PBE predicts that Au<sub>3</sub>In<sub>2</sub>GaSb<sub>2</sub> (Pmm2) has a ΔE<sub>f</sub> of -0.05 eV atom⁻¹. SCAN gives Sn<sub>2</sub>BiSb<sub>3</sub>Te<sub>8</sub> (Pm) (remark: doubtful: it includes the strain energy of another functional's geometry) a ΔE<sub>f</sub> of -0.03 eV atom⁻¹.